ordered Sn0.75Si0.25 in P-4m2, tetragonal was studied in PW91 (remark: doubtful: it includes the strain energy of another functional's geometry), where its ΔH_mix from the Fd-3m end members Si and Sn equals 110.1 meV per atom.

ordered Sn0.25Si0.75 in P-4m2, tetragonal was studied in GFN1-xTB (tight binding), where its ΔH_mix from the Fd-3m end members Si and Sn equals 77.98 meV per atom.

Within PET-OMat-S (machine-learned potential), Sn7Si in P-43m is found to have a ΔH_mix from the Fd-3m end members Si and Sn of 65.72 meV per atom.

Within MS2, Sn3Si5 in P-43m (remark: doubtful: it includes the strain energy of another functional's geometry) is found to have a ΔH_mix from the Fd-3m end members Si and Sn of 183.0 meV per atom.

Within PET-OMAD-S (machine-learned potential), SnSi in F-43m is found to have a ΔH_mix from the Fd-3m end members Si and Sn of 139.0 meV per atom.